Crystal & Space group & Functional & Remark & Result \\
\hline
tetragonal ZnSc4Sb5 & #87 & r2SCAN+rVV10 & - & cell volume per atom 25.0 Å³/atom \\
tetragonal SnW5V & #139 & DFT-r2SCAN & the magnetic order is undecided & largest atomic magnetic moment 1.09 Bohr magnetons; magnetization 0.00 T; absolute value of the spin polarization at EF 0.00 %; magnetic energy difference ΔE = E_other − EFM (lowest-energy other order) -4 meV per magnetic atom \\
trigonal SiB5CP5 & #156 & r2SCAN+rVV10 & - & formation energy from the elements -0.42 eV atom⁻¹ \\
KCuZnTiSe3S & Ama2 & DFT-r2SCAN & - & cell volume per atom 25.8 Å³/atom \\
monoclinic In2Cs2Sb2As & #14 & DFT-PBEsol & - & cell volume per atom 36.4 Å³/atom \\
trigonal AlSiC2 & #164 & DFT-r2SCAN & - & net magnetization 0.00 μB/atom \\
monoclinic NbSc22GdTe12Se24 & #6 & r2SCAN+rVV10 & - & K0 47 GPa \\
InOCl & R3m & r2SCAN+rVV10 & - & K0 57 GPa \\